Computed values

BEEF-vdW gives B2 AlPt a volume of 14.9 Å^3/atom.
DFT (r2SCAN) predicts that TaReMoP3 (Cm) has a crystal density of 10.50 g/cm^3, a mean distance to the closest neighbouring atom of 2.440 Å, a cell length a of 8.543 Å, a unit cell dimension b of 3.247 Å, a unit-cell parameter c of 6.483 Å and an angle β between the conventional lattice vectors a and c of 102.1 deg.
PET-OMat-S (machine-learned potential) gives V3W2 (I4/mmm) a K_0 of 219 GPa.
revTPSS gives V2ZnN (P63/mmc) (remark: doubtful: it includes the strain energy of another functional's geometry) a heat of formation of -0.67 eV atom⁻¹.
DFT (r2SCAN) gives Cd2Cu2GeSi (P-6m2) (remark: doubtful: it relaxed to a cell whose proportions differ from the given one's by over 8%) an average DOS within approximately ±0.2 eV of the Fermi level of 0.422 states/eV per atom, an isotropic shear modulus μ (Hill approximation) of 8.67 GPa, an E_Hill of 25.04 GPa, an elastic stiffness c11 of 145.2 GPa, an elastic stiffness c12 of 91.14 GPa and an elastic stiffness c13 of 61.45 GPa.
TPSS predicts that Al5P4Sb (I-4) ((001)-plane biaxial strain: -4.5%) has a calculated lowest direct band-gap energy E_dir of 1.252 eV.
PET-OMat-S (machine-learned potential) gives CuMgNiSn (F-43m) a heat of formation of -0.17 eV atom⁻¹.
PET-MAD-S 1.6 (machine-learned potential) gives epsilon-FeSi (P213) ((001)-plane biaxial strain: +2%) an E(ε) − E(0) of 10.21 meV atom⁻¹ and a mean biaxial stress (tension positive) of 7.366 GPa.
DFT (PBEsol) gives Hg5SSe4 (I-4) a calculated E_g of 0.00 eV.
optB86b-vdW+U gives VSn3O8 (Immm) (remark: doubtful: it includes the strain energy of another functional's geometry) an alloy formation enthalpy from the P42/mnm parent compounds SnO2 and VO2 of -22.40 meV atom⁻¹.
DFT (r2SCAN) gives CGe3Si2 (P3m1) ((10-10)-plane biaxial strain: +0.5%) an average DOS within approximately ±0.2 eV of the Fermi level of 0.064 states/eV per atom, an E(ε) − E(0) of 0.617 meV atom⁻¹ and a mean biaxial stress (tension positive) of 1.065 GPa.
HISS+SOC predicts that BaNiSn3 (I4mm) has a volume of 25.1 Å^3/atom.
DFT (PBEsol) gives FeHf3Rh2 (P4/mmm) a volume of 16.2 Å^3/atom.
DFT (PBEsol) gives BeCdSSe (P3m1) (remark: doubtful) a direction-averaged optical dielectric constant of 6.550 and a mean long-wavelength refractive index of 2.559.
optB88-vdW gives Mg2Sc2Pd (I4/mmm) a volume of 21.1 Å^3/atom.
DFT (r2SCAN) gives F2IK (P63/mmc) ((10-10)-plane biaxial strain: +3%) a volume of 26.6 Å^3/atom.
rev-vdW-DF2 predicts that As2LaTi (R-3m) has an average DOS within approximately ±0.2 eV of the Fermi level of 0.636 states/eV per atom and a mean Fermi speed of 3.632 10⁵ m/s.
hybrid DFT (HSE06) gives Cr2S6Ta (C2/m) a calculated E_g of 0.00 eV.
HSE03 gives HfN3NbZr (P3m1) ((0001)-plane biaxial strain: -2.25%) a lowest optical phonon frequency at Γ (imaginary shown as negative) of 126.0 1/cm.
DFT (r2SCAN) predicts that Fe5Ga2Ni (I4/mmm) ((100)-plane biaxial strain: -3%) has a net magnetization of 1.55 Bohr magnetons per atom.
DFT (r2SCAN) gives LaSb2Se2Y3 (Pm) ((100)-plane biaxial strain: -1.5%) (remark: without LO-TO splitting) an ω_max(Γ) of 190 1/cm.
HISS+SOC gives N3VW2 (Cm) a calculated E_g of 0.00 eV.
vdW-DF-cx gives In3Rh2 (P-3m1) an average DOS within approximately ±0.2 eV of the Fermi level of 0.642 states/eV per atom.
PET-OMat-S (machine-learned potential) gives ScTiRe4 (F-43m) (remark: without LO-TO splitting) an ω_max(Γ) of 270 1/cm.